r²SCAN predicts that Cu2Al2SiGeSe8 (C2) has a mean distance from the Al site to its 4 nearest neighbours of 2.406 Å. r²SCAN predicts that ordered Al0.5Ga1.5Se2Te (Cm) has a mean distance from the Al site to its 4 nearest neighbours of 2.507 Å. r²SCAN predicts that Ba2Au6AlTl5 (Pm) has a mean distance from the Al site to its 4 nearest neighbours of 2.633 Å. r²SCAN predicts that ordered AlGaS0.5Te2.5 (Cm) has a mean distance from the Al site to its 4 nearest neighbours of 2.521 Å. r²SCAN gives Al2C3Hf2 (C2/m) a mean distance from the Al site to its 4 nearest neighbours of 2.067 Å. GGA-PBEsol gives AgAlSe4Zn2 (Pm) a mean distance from the Al site to its 4 nearest neighbours of 2.436 Å.